Calculated properties

formula & space group & case & theory & maximum first-shell bond length around palladium [Å] & out-of-plane strain normal to (001) [%] \\
\hline
Co2Pd6Ni & Fmmm & +0.75% biaxial strain in the (001) plane & DFT (r2SCAN) & 2.848 & -0.949 \\
PdSn$_3$ & Pmmn, no. 59 & (001) in-plane biaxial strain of +0.5% & DFT (r2SCAN) & 2.805 & -0.550 \\